DFT results

r2SCAN gives a CaAg2Ga(211) slab [Pnma] a surface energy per unit area of 0.88 J/m². r2SCAN predicts that MgTeO4 [P2_1/c] has a calculated E_g of 2.18 eV. r2SCAN+U gives MgAl2O4 spinel [Fd-3m] a B_0 of 201 GPa. In the lab, it shows a bulk modulus of 196.9 GPa (spinel, single crystal, 298 K, adiabatic). DEVSIM, from AMSET on HSE06's bands predicts that ScSb3S6 [R-3] (remark: with a gap too narrow to bar tunnelling) has an on-state current of the n-type transistor of 66.8 μA/μm. HSEsol predicts that CuIn5S8 [F-43m] has an average volume per atom of 21.4 Å³ per atom. r2SCAN gives HoAgGa [C2/m] a ΔH_f of -0.54 eV atom⁻¹. r2SCAN+rVV10 gives Rb2HgSnSe4 [I-42m] an average volume per atom of 30.0 Å³ per atom. r2SCAN gives a Fe2Pd(111) slab [Fd-3m] a surface energy per unit area of 2.07 J/m². r2SCAN+rVV10 gives CaBi3 [Pm-3m] a net spin moment of 0.00 μB per atom. r2SCAN predicts that LiNiSn2 [R3m] has a spin polarization of the current (negative for minority spin) of 0.00 %, a minimum plasma frequency over all directions of 5.48 eV, a largest principal value of the plasma frequency tensor of 5.99 eV, a ρ_0λ of 14.2 10⁻¹⁶ Ω m², a ρλ figure of merit along the optimum axis of 13.5 10⁻¹⁶ Ω m² and a (ρλ)_max (worst axis) of 15.9 10⁻¹⁶ Ω m². HSE06 predicts that Al2(CN2)3 [R-3c] has a calculated smallest direct gap of 4.21 eV. HSE06 gives Ca2Al2Sn2O9 [Pbcn] a calculated smallest direct gap of 4.84 eV. HSE06 predicts that ZnInAsTe [R3m] has a ΔH_f of -0.47 eV atom⁻¹. r2SCAN predicts that corundum-type Tl2O3 has a ΔH_f of -0.76 eV atom⁻¹. Measurements on Tl2O3 (Ia-3) find a formation enthalpy of -93.3 kcal/mol (298 K). r2SCAN predicts that a TaVB4(11-24) slab [P6/mmm] has a surface energy per unit area of 2.14 J/m². r2SCAN gives HfTiCu [P4/nmm] a net spin moment of 0.00 μB per atom.